Formula & Symmetry & Method & Result \\
\hline
YScN2 & R-3m & an optimally tuned hybrid (PBE-based, with a spin-orbit correction) & calculated E$_g$,dir − E$_g$,fund (OT hybrid functional) 0.70 eV \\
orthorhombic Ag2 Cd1 Ge1 S2 Se2 & No. 42 & an optimally tuned hybrid (PBE-based, with a spin-orbit correction) & calculated E$_g$,dir − E$_g$,fund (OT hybrid functional) 0.00 eV \\
Rb2B10O14(OH)4·H2O & P-1 & an optimally tuned hybrid (PBE-based, with a spin-orbit correction) & calculated E$_g$,dir − E$_g$,fund (OT hybrid functional) 0.07 eV \\
Cu2ZnSiSe2S2 & C2 & an optimally tuned hybrid (PBE-based, with a spin-orbit correction) & calculated E$_g$,dir − E$_g$,fund (OT hybrid functional) 0.00 eV \\
rhombohedral Be12 C5 Mg1 N2 & No. 166 & an optimally tuned hybrid (PBE-based) & calculated E$_g$,dir − E$_g$,fund (OT hybrid functional) 2.13 eV; tuned fraction of short-range exact exchange 26.1 %; spread Ω of the Wannier function used in the optimal tuning 1.90 Å² \\
tetragonal Cl2 Hg1 & No. 136 & an optimally tuned hybrid (PBE-based, with a spin-orbit correction) & calculated E$_g$,dir − E$_g$,fund (OT hybrid functional) 0.70 eV \\
orthorhombic O4 Pb1 Sr3 & No. 42 & an optimally tuned hybrid (PBE-based, with a spin-orbit correction) & calculated E$_g$,dir − E$_g$,fund (OT hybrid functional) 0.03 eV \\
monoclinic Ag2 Cu1 Li1 S6 Si2 & No. 7 & an optimally tuned hybrid (PBE-based, with a spin-orbit correction) & calculated E$_g$,dir − E$_g$,fund (OT hybrid functional) 0.03 eV \\
Cs3KAu2Br2 & P4/mmm & an optimally tuned hybrid (PBE-based, with a spin-orbit correction) & calculated E$_g$,dir − E$_g$,fund (OT hybrid functional) 0.92 eV \\
tetragonal Bi1 Li1 Na2 O4 & No. 136 & an optimally tuned hybrid (PBE-based, with a spin-orbit correction) & calculated E$_g$,dir − E$_g$,fund (OT hybrid functional) 0.17 eV \\
monoclinic Hf1 Li2 Mg1 O4 & No. 13 & an optimally tuned hybrid (PBE-based, with a spin-orbit correction) & calculated E$_g$,dir − E$_g$,fund (OT hybrid functional) 0.19 eV \\
spinel CdSc$_2$S$_4$ & - & an optimally tuned hybrid (PBE-based, with a spin-orbit correction) & calculated E$_g$,dir − E$_g$,fund (OT hybrid functional) 0.00 eV \\